Simulation summary

crystal & symmetry & method & result \\
\hline
NaW2O6 & P4/mmm & r2SCAN meta-GGA & density 7.17 g/cm^3; E_hull (compound itself excluded from the hull) 0 meV per atom; cohesive energy 6.12 eV/atom; Fermi-level density of states 0.16 per eV per atom \\
LiScAs & P63/mmc & r2SCAN meta-GGA & density 4.27 g/cm^3; E_hull (compound itself excluded from the hull) 95 meV per atom; cohesive energy 3.83 eV/atom; Fermi-level density of states 0.47 per eV per atom \\
C1b MnAuSb & - & r2SCAN meta-GGA & total magnetic moment per atom 0.00 Bohr magnetons per atom \\
NaAgSe & P4/nmm & HSEsol & cell volume per atom 21.2 Å³ per atom \\
Cu3TeSe3Cl & R3m & r2SCAN+rVV10 & formation energy from the elements -0.25 eV/atom \\
Mg4CdZnN4 & I212121 & r2SCAN meta-GGA & formation energy from the elements -0.55 eV/atom \\
GdZn2 & Imma & r2SCAN+rVV10 & K_0 70 GPa \\
Tl2Cd3Se4 & P42/nnm & r2SCAN+rVV10 & theoretical band-gap energy 1.53 eV \\